First-principles data

When TiO2 (rutile, P42/mnm) is measured, the mean surface energy is 2.2 J/m² (anhydrous surface). With r2SCAN meta-GGA, we obtain for the (001) surface of ramsdellite TiO2 in Pnma (ending in O over O and Ti) a surface energy per unit area of 0.59 J/m².

With r2SCAN+rVV10, we obtain for the (111) surface plane of orthorhombic PdTe2 (palladium ditelluride) in No. 64 (top layer Te, then Te and 2 Pd) a surface energy per unit area of 0.63 J/m².

Calculations on the (10-11) surface of Fe2BP3O12 in P63/m (ending in O (out of FePO2) over O, FePO (out of FePO2) and O) with r2SCAN+U yield a surface energy per unit area of 0.65 J/m².

With r2SCAN meta-GGA, we obtain for tetragonal YScSb (001) in No. 129 (top layer Y, then Sb) a surface energy per unit area of 0.84 J/m².